crystal  case  theory  remark  size of the quadrupole coupling C_Q of ⁶⁷Zn (mean over 4 sites where that is Zn) [MHz]  size of the quadrupole coupling C_Q of ⁶⁷Zn (lowest of 4 sites where that is Zn) [MHz]  size of the quadrupole coupling C_Q of ⁶⁷Zn (highest of 4 sites where that is Zn) [MHz]  scatter (1σ) of the size of the quadrupole coupling C_Q of ⁶⁷Zn (over 4 sites where that is Zn) [MHz]
amorphous InGaZnO_x (In/Ga/Zn molar ratio 2/1/2)  nearest metal to an H on metal at an O vacancy holding two H (charge 0)  HSE06 on r²SCAN geometries  such values missed their lab check; a learned potential made the glass; most sites include a lasting rearrangement of the glass  23.7  12.7  31.1  7.9